PBEsol run on La₂Pd₆In (space group P3̄m1, trigonal) finished: incompressibility = 110 GPa
r2SCAN run on RaSnCl6 (space group R-3) finished: incompressibility = 24 GPa
r2SCAN run on Ni₂Cu₇ (space group Immm, orthorhombic) finished: incompressibility = 177 GPa
HSE06 run on MgPo (space group F-43m) finished: incompressibility = 32 GPa
PBEsol run on V2InN (space group P63/mmc) finished: incompressibility = 173 GPa
PBEsol run on Au3Li7 (space group C2/m), on the lattice of Au3Ag7 finished: incompressibility = 24 GPa
PET-OMat-S (machine-learned potential) run on HfFeIr₂Co₂Ga₂ (space group P4̄m2, tetragonal) (remark: doubtful: it relaxed to a cell whose proportions differ from the given one's by over 8%) finished: incompressibility = 198 GPa
PET-OMAD-S (machine-learned potential) run on GaAl4As5 (space group I-4m2) finished: incompressibility = 67 GPa
MACE-MPA-0 (machine-learned potential) run on CdTiP₂O₈ (space group C2/m, monoclinic) finished: incompressibility = 59 GPa
PET-MAD-S 1.6 (machine-learned potential) run on Ta2NbMo5 (space group I4/mmm) finished: incompressibility = 172 GPa
PET-OMat-S (machine-learned potential) run on Rb2PdS2 (space group Cmc21) finished: incompressibility = 30 GPa
MACE-MPA-0 (machine-learned potential) run on Mn₅Ru (space group Amm2, orthorhombic) finished: incompressibility = 173 GPa
MACE-MPA-0 (machine-learned potential) run on HfRh₄In₂Si (space group P4/mmm, tetragonal) finished: incompressibility = 172 GPa
SevenNet-l3i5 (machine-learned potential) run on Fe5Al2C3 (space group R-3m) finished: incompressibility = 181 GPa
PBEsol+D3(BJ) run on MgCdTe2 (space group P-4m2) finished: incompressibility = 41 GPa
EAM (force field) run on Ag2PdAl3 (space group P3m1) (remark: doubtful: it relaxed to a cell whose proportions differ from the given one's by over 8%) finished: incompressibility = 112 GPa
r2SCAN run on Ru₄PtGa₅ (space group P4/mmm, tetragonal) finished: incompressibility = 219 GPa
SevenNet-0 (machine-learned potential) run on Sr₆CTeCl₆ (space group P4/mmm, tetragonal) finished: incompressibility = 37 GPa
rVV10 run on SnVS2Se2 (space group P-3m1) finished: incompressibility = 39 GPa
MACE-MPA-0 (machine-learned potential) run on FeCoB₂ (space group Imma, orthorhombic) finished: incompressibility = 261 GPa
PET-OMat-S (machine-learned potential) run on SnCdGe₂As₄ (space group P1, triclinic) finished: incompressibility = 37 GPa
HSE06 run on SrLa₂SnO₆ (space group R3̄, rhombohedral) finished: incompressibility = 98 GPa
MACE-MPA-0 (machine-learned potential) run on Gd₂Cu₂In (space group P4/mbm, tetragonal) finished: incompressibility = 69 GPa
SG4 run on LiVRuSi (space group F4̄3m, cubic) finished: incompressibility = 194 GPa